We ran r²SCAN on an O atom (bonded to 2 In and 2 Zn; 3.86 Å from the defect) at an O vacancy holding one H (charge -1; as H on metal; the missing O was bonded to 1 In, 1 Ga and 1 Zn; nearest metals Zn at 2.0 Å, In at 2.1 Å, Ga at 2.2 Å, Ga at 2.6 Å and Ga at 2.9 Å) in amorphous-phase InGaZnO4 (remark: not checked against measurements; a learned potential made the glass; it may ionize in a larger cell; metals trap two of the electrons, and in HSE06 such forms are almost never as stable as charge +1; without the cell's charged background, about 0.2 eV higher per unit of positive charge; with the core hole its sign may differ) and found that its initial-state O 1s binding-energy shift (relative to its element's mean in the defect-free film) is -0.60 eV and its initial-state O 1s binding-energy shift (relative to the same atom without the defect) is -0.21 eV.